DFT results

crystal	case	theory	net spin moment of the cell [μB]	largest spin moment on one atom [μB]
β-MgMoO4	substitutional platinum on the magnesium site (Pt_Mg) (site 1 of 2), 1 of 8 replaced	DFT (PBEsol)	2	1.072